Simulation summary

compound; method; remark; result
amorphous Hf-Ta-Al-O (cation ratio Hf:Ta:Al = 59:22:19); r2SCAN+rVV10; a learned potential made the glass; "phonon heat capacity Cv(100 K) in the harmonic approximation 0.121 J/(g K); phonon heat capacity Cv(150 K) in the harmonic approximation 0.184 J/(g K); phonon heat capacity Cv(200 K) in the harmonic approximation 0.234 J/(g K); phonon heat capacity Cv(250 K) in the harmonic approximation 0.273 J/(g K); phonon heat capacity Cv(300 K) in the harmonic approximation 0.302 J/(g K); phonon heat capacity Cv(400 K) in the harmonic approximation 0.340 J/(g K)"
amorphous Mo-W (49 at.% W, balance Mo); DFT-r2SCAN; "a learned potential made the glass; some cells are partly ordered"; density 14.2 g cm⁻³
amorphous Si90O10 at 2.385 g/cm³; r2SCAN+rVV10; "a learned potential made the glass; this method failed its lab check; its conductivities tend to be low"; "AF thermal conductivity at room temperature 0.734 W/(m K); heat diffusivity at room temperature 0.424 mm²/s"
amorphous Si59Mg41 oxynitride with 36% N; DFT-r2SCAN; a learned potential made the glass; static relative permittivity 8.530